DFT results

Cs2KBi (space group P63/mmc), temperature: 300; Boltzmann equation in r2SCAN+rVV10; mean lattice thermal conductivity at 300 K by the Boltzmann equation in r2SCAN: 0.49 W/(m K); lattice thermal conductivity in its worst direction at 300 K by the Boltzmann equation in r2SCAN: 0.48 W/(m K); ratio of the best direction's lattice thermal conductivity to the worst's at 300 K by the Boltzmann equation in r2SCAN: 1.07; mean width of the phonons, as a share of their frequency, at 300 K by the Boltzmann equation in r2SCAN: 4.69 %; share of the lattice thermal conductivity that is tunnelling between modes at 300 K by the Boltzmann equation in r2SCAN: 13.15 %